Calculated properties

When a Zn atom (bonded to 4 O; 2.86 Å from the defect) at an O vacancy holding two H (charge +2; as one H on metal and a hydroxyl; the missing O was bonded to 2 In, 1 Ga and 1 Zn; nearest metals Ga at 1.7 Å, Zn at 2.2 Å, In at 2.3 Å, In at 2.3 Å and In at 3.7 Å) in InGaZnO4 (amorphous, quench rate = 270 K/ps) is calculated with LAK on r²SCAN geometries (remark: such values missed their lab check; a learned potential made the glass), the ⁶⁷Zn NMR quadrupolar coupling parameter C_Q is 21.9 MHz.